DFT results

When a shorted capacitor of wurtzite Al0.67Sc0.33N (0001) on Pt(111) and under Au(111) (8 cation planes thick, ordered alloy with zigzag chains of the rarer cation, fcc Pt and fcc Au strained to fit the film, abrupt single-domain model, polarized away from the top interface) is calculated with RPBE on r2SCAN+rVV10 geometries (remark: not checked against measurements), the out-of-plane electric field in the film (negative if it opposes the polarization) is -0.9 MV/cm.

When a polar o-phase (Pca21) Hf0.5Zr0.5O2 (111) layer between two grounded Rh (111) contacts (6 cation planes thick, ordered alloy, fcc Rh strained to fit the film, abrupt single-domain model, polarization counted from cubic fluorite, with 1/2 H added for each outermost cation at its top interface, polarized toward the top interface) is calculated with PBEsol on r2SCAN+rVV10 geometries (remark: not checked against measurements), the out-of-plane electric field in the film (negative if it opposes the polarization) is 0.6 MV/cm.

We ran r2SCAN+rVV10 on a short-circuited TiN(111)/Hf0.5Zr0.5O2(001)/TiN(111) capacitor with a polar Pca2_1 film and Ti-terminated electrodes (8 cation planes thick, ordered alloy, rock-salt TiN strained to fit the film, abrupt single-domain model, polarization counted from cubic fluorite, with 1/2 O removed and 1/2 F added for each outermost cation at its top interface, polarized toward the top interface) (remark: not checked against measurements) and found that its out-of-plane electric field in the film (negative if it opposes the polarization) is -0.8 MV/cm.

We ran PBEsol on r2SCAN+rVV10 geometries on a short-circuited Mo(110)/Hf0.5Zr0.5O2(001)/Mo(110) capacitor with a polar Pca2_1 film (8 cation planes thick, ordered alloy, bcc Mo strained to fit the film, abrupt single-domain model, polarization counted from cubic fluorite, with 1 O removed for each outermost cation at its top interface, polarized away from the top interface) (remark: not checked against measurements) and found that its out-of-plane electric field in the film (negative if it opposes the polarization) is 1.7 MV/cm.

When the MoSi2(110)/wz-Al0.86Sc0.14N(0001)/MoSi2(110) stack in short circuit (8 cation planes thick, ordered alloy with zigzag chains of the rarer cation, tetragonal MoSi2 strained to fit the film, abrupt single-domain model) is calculated with r2SCAN+rVV10 (remark: not checked against measurements; the electrode is strained by up to 7.5%; an electrode reconstructed), the out-of-plane electric field in the film (negative if it opposes the polarization) is 1.5 MV/cm.

We ran PBEsol on r2SCAN+rVV10 geometries on a RuAl(110)/Pca2_1-Hf0.5Zr0.5O2(001)/RuAl(110) heterostructure under short-circuit boundary conditions (idealized single-domain stack with sharp interfaces, ordered alloy film of 8 cation planes, its in-plane lattice imposed on RuAl (CsCl prototype), polarization taken as the change from cubic fluorite) (remark: not checked against measurements) and found that its out-of-plane electric field in the film (negative if it opposes the polarization) is 0.3 MV/cm.

When a shorted capacitor of wurtzite ZnO (0001) between RhAl(110) electrodes (8 cation planes thick, CsCl-type RhAl strained to fit the film, abrupt single-domain model) is calculated with RPBE on r2SCAN+rVV10 geometries (remark: not checked against measurements; the electrode is strained by up to 6.0%; carriers spilled into the film in r2SCAN+rVV10, so barriers and fields reflect a pinned band edge, not the interface), the out-of-plane electric field in the film (negative if it opposes the polarization) is 6.0 MV/cm.

When a shorted capacitor of wurtzite ZnO (0001) between MoSi2(110) electrodes (8 cation planes thick, tetragonal MoSi2 strained to fit the film, abrupt single-domain model) is calculated with RPBE on r2SCAN+rVV10 geometries (remark: not checked against measurements; the electrode is strained by up to 5.6%; carriers spilled into the film in r2SCAN+rVV10, so barriers and fields reflect a pinned band edge, not the interface), the out-of-plane electric field in the film (negative if it opposes the polarization) is 4.3 MV/cm.

We ran r2SCAN+rVV10 on ferroelectric orthorhombic (Pca2_1) Hf0.5Zr0.5O2(001) sandwiched between short-circuited Si-terminated CoSi2(001) electrodes (8 cation planes thick, ordered alloy, fluorite-type CoSi2 strained to fit the film, abrupt single-domain model, polarization counted from cubic fluorite, with 1/2 H added for each outermost cation at its top interface, polarized away from the top interface) (remark: not checked against measurements; the electrode is strained by up to 5.1%) and found that its out-of-plane electric field in the film (negative if it opposes the polarization) is 0.8 MV/cm.

We ran RPBE on r2SCAN+rVV10 geometries on a shorted capacitor of polar (Pca21) ZrO2 (001) between Ti-ended TiN(111) electrodes (8 cation planes thick, rock-salt TiN strained to fit the film, abrupt single-domain model, polarization counted from cubic fluorite, with 1 O removed for each outermost cation at its top interface, polarized away from the top interface) (remark: not checked against measurements; a band edge is near the Fermi level in r2SCAN+rVV10, so carriers may spill into the film) and found that its out-of-plane electric field in the film (negative if it opposes the polarization) is -4.1 MV/cm.

When a shorted capacitor of polar (Pca21) Hf0.5Zr0.5O2 (001) between W(110) electrodes (8 cation planes thick, ordered alloy, bcc W strained to fit the film, abrupt single-domain model, polarization counted from cubic fluorite, with 1/2 N added for each outermost cation at its top interface, polarized away from the top interface) is calculated with r2SCAN+rVV10 (remark: not checked against measurements), the out-of-plane electric field in the film (negative if it opposes the polarization) is 1.8 MV/cm.

We ran PBEsol on r2SCAN+rVV10 geometries on the Pt(111)/wz-Al0.67Sc0.33N(0001)/Pt(111) heterostructure under short-circuit conditions (8 cation planes, ordered alloy with zigzag chains of the minority cation, fcc Pt strained to the film, abrupt single-domain model, first metal plane of the top electrode replaced by W, polarization pointing away from the top interface) (remark: not checked against measurements) and found that its out-of-plane electric field in the film (negative if it opposes the polarization) is 8.3 MV/cm.

When a short-circuited W(110)/ZrO2(001)/W(110) capacitor with a polar Pca2_1 film (8 cation planes thick, bcc W strained to fit the film, abrupt single-domain model, polarization counted from cubic fluorite, with 1/2 N added for each outermost cation at its top interface, polarized away from the top interface) is calculated with RPBE on r2SCAN+rVV10 geometries (remark: not checked against measurements), the out-of-plane electric field in the film (negative if it opposes the polarization) is 2.3 MV/cm.

When a shorted capacitor of wurtzite Al0.67Sc0.33N (0001) on Mo(110) and under Ru(0001) (8 cation planes thick, ordered alloy with zigzag chains of the rarer cation, bcc Mo and hcp Ru strained to fit the film, abrupt single-domain model, polarized away from the top interface) is calculated with RPBE on r2SCAN+rVV10 geometries (remark: not checked against measurements), the out-of-plane electric field in the film (negative if it opposes the polarization) is -1.0 MV/cm.

When a short-circuited TiN(111)/HfO2(001)/TiN(111) capacitor with a polar Pca2_1 film and Ti-terminated electrodes (8 cation planes thick, rock-salt TiN strained to fit the film, abrupt single-domain model, polarization counted from cubic fluorite, with 1 O removed for each outermost cation at its top interface, polarized toward the top interface) is calculated with r2SCAN+rVV10 (remark: not checked against measurements), the out-of-plane electric field in the film (negative if it opposes the polarization) is -4.2 MV/cm.

We ran RPBE on r2SCAN+rVV10 geometries on the short-circuited TiN(111)/wz-Al0.67Sc0.33N(0001)/TiN(111) heterostructure with each electrode terminated by its Ti plane (8 cation planes thick, ordered alloy with zigzag chains of the rarer cation, rock-salt TiN strained to fit the film, single domain, with Si in place of all the outermost cations at its top interface, polarized away from the top interface) (remark: not checked against measurements; the electrode is strained by up to 5.6%; an interface reacted; carriers spilled into the film in r2SCAN+rVV10, so barriers and fields reflect a pinned band edge, not the interface) and found that its out-of-plane electric field in the film (negative if it opposes the polarization) is 12.4 MV/cm.

When a shorted capacitor of polar (Pca21) ZrO2 (001) between Mo(110) electrodes (8 cation planes thick, bcc Mo strained to fit the film, abrupt single-domain model, polarization counted from cubic fluorite, with 1/2 N added for each outermost cation at its top interface, polarized away from the top interface) is calculated with r2SCAN+rVV10 (remark: not checked against measurements), the out-of-plane electric field in the film (negative if it opposes the polarization) is -0.4 MV/cm.

When a shorted capacitor of tetragonal (P4mm) BaTiO3 (001) between Cr(001) electrodes (17 cation planes thick, ending in BaO, bcc Cr strained to fit the film, started as one domain, polarity named as it started) is calculated with r2SCAN+rVV10 (remark: not checked against measurements; the film split into two opposed domains, so its polarization and field are only means; carriers spilled into the film in r2SCAN+rVV10, so barriers and fields reflect a pinned band edge, not the interface; rough, as the potential in the film isn't linear), the out-of-plane electric field in the film (negative if it opposes the polarization) is 0.0 MV/cm.

We ran r2SCAN+rVV10 on a polar o-phase (Pca21) Hf0.5Zr0.5O2 (111) layer between two grounded Pt (111) contacts (6 cation planes thick, ordered alloy, fcc Pt strained to fit the film, abrupt single-domain model, polarization counted from cubic fluorite, with Nb in place of all the outermost cations and 1/2 O added for each outermost cation at its top interface, polarized away from the top interface) (remark: not checked against measurements; an electrode reconstructed) and found that its out-of-plane electric field in the film (negative if it opposes the polarization) is 3.3 MV/cm.

When a short-circuited W(110)/HfO2(001)/W(110) capacitor with a polar Pca2_1 film (t = 8 cation planes, W (bcc) strained to film, abrupt, single-domain, P relative to Fm-3m fluorite) is calculated with TASK on r2SCAN+rVV10 geometries (remark: not checked against measurements), the out-of-plane electric field in the film (negative if it opposes the polarization) is 2.9 MV/cm.

When the Mo(110)/wz-Al0.67Sc0.33N(0001)/Mo(110) heterostructure under short-circuit conditions (8 cation planes thick, ordered alloy with zigzag chains of the rarer cation, bcc Mo strained to fit the film, single domain, with Mg in place of all the outermost cations at its top interface, polarized toward the top interface) is calculated with PBEsol on r2SCAN+rVV10 geometries (remark: not checked against measurements; an interface reacted), the out-of-plane electric field in the film (negative if it opposes the polarization) is 1.1 MV/cm.

When a shorted capacitor of polar (Pca21) Hf0.5Zr0.5O2 (001) between O-ended RuO2(100) electrodes (8 cation planes thick, ordered alloy, rutile RuO2 strained to fit the film, abrupt single-domain model, polarization counted from cubic fluorite, with 1 O removed for each outermost cation at its top interface, polarized toward the top interface) is calculated with LDA on r2SCAN+rVV10 geometries (remark: not checked against measurements; an electrode reconstructed), the out-of-plane electric field in the film (negative if it opposes the polarization) is -5.7 MV/cm.

When a shorted MFM capacitor with a Pca21 Hf0.5Zr0.5O2(001) ferroelectric layer and SrVO3(001) electrodes (VO2 termination) (8 cation planes thick, ordered alloy, cubic perovskite SrVO3 strained to fit the film, abrupt single-domain model, polarization counted from cubic fluorite) is calculated with RPBE on r2SCAN+rVV10 geometries (remark: not checked against measurements; the electrode is strained by up to 6.8%; an electrode reconstructed; sensitive to spin), the out-of-plane electric field in the film (negative if it opposes the polarization) is 2.0 MV/cm.

When WZ AlN(0001) between (0001)-oriented ruthenium plates with no voltage across them (8 cation planes thick, hcp Ru strained to fit the film, abrupt single-domain model, with 1 N added for each outermost cation at its top interface, polarized away from the top interface) is calculated with LDA on r2SCAN+rVV10 geometries (remark: not checked against measurements), the out-of-plane electric field in the film (negative if it opposes the polarization) is -0.4 MV/cm.